r2SCAN meta-GGA run on monoclinic InGa3AsN3 (Pm) finished: highest Γ-point phonon frequency of the simulation cell = 606.8 1/cm, mixing enthalpy with respect to Pm InGa3As4 and Pm InGa3N4 = 167.1 meV atom⁻¹
SevenNet-0 (machine-learned potential) run on monoclinic Au4MnCu (P2/m) finished: highest Γ-point phonon frequency of the simulation cell = 171.7 1/cm
PET-OMAD-S (machine-learned potential) run on tetragonal TiTaWAl (P4mm) finished: highest Γ-point phonon frequency of the simulation cell = 325.8 1/cm
DFT (PBEsol) run on orthorhombic CdTi2O5 (Cmcm) finished: highest Γ-point phonon frequency of the simulation cell = 960.2 1/cm